DFT results

| Formula | System | Functional | Remark | EB(In 3d) − ⟨EB(In 3d, defect-free film)⟩ [eV] |
|---|---|---|---|---|
| amorphous In-Ga oxide (In:Ga = 1:1) | In atom (with a share of the trapped electrons; neighbours O at 2.14, 2.23 and 2.24 Å; nearest metal In at 2.93 Å; 2.0 Å from the defect) at an O vacancy with one H 3.7 Å away (charge -1; as H on metal; the missing O was bonded to 1 In and 2 Ga; the metals nearest to the vacant site are In at 1.5 Å, In at 2.0 Å, In at 2.4 Å, In at 3.3 Å and Ga at 3.3 Å) | LAK ΔSCF on r²SCAN geometries | not checked against measurements; a learned potential made the glass; it may ionize in a larger cell; metals trap two of the electrons, and in HSE06 such forms are almost never as stable as charge +1; without the cell's charged background, about 0.2 eV higher per unit of positive charge | -0.65 |
| amorphous InGaO_x (In/Ga = 2/1) | In atom (neighbours O at 2.11, 2.17, 2.23, 2.26, 2.38 and 2.61 Å; H at 1.86 Å; nearest metal Ga at 3.00 Å; 1.86 Å from the defect) at an O vacancy with one H 2.6 Å away (charge -1; as H on metal; the missing O was bonded to 2 In and 1 Ga; the metals nearest to the vacant site are In at 1.4 Å, In at 1.9 Å, Ga at 2.2 Å, In at 3.4 Å and In at 3.4 Å) | r²SCAN ΔSCF | not checked against measurements; a learned potential made the glass; metals trap two of the electrons, and in HSE06 such forms are almost never as stable as charge +1; without the cell's charged background, about 0.2 eV higher per unit of positive charge | -0.42 |